First-principles data

r²SCAN run on low-density a-InGaZnO4 (ρ = 4.75 g/cm³), 11 non-hydroxyl O atoms (those within 4 Å of the defect) at interstitial H (charge +1; as a hydroxyl; nearest metals In at 2.5 Å, In at 2.5 Å, Zn at 2.6 Å, In at 2.7 Å and In at 2.7 Å) (remark: not checked against measurements; a learned potential made the glass; without the cell's charged background, about 0.2 eV higher per unit of positive charge) finished: mean initial-state O 1s binding-energy shift (relative to the same atoms without the defect) = 0.30 eV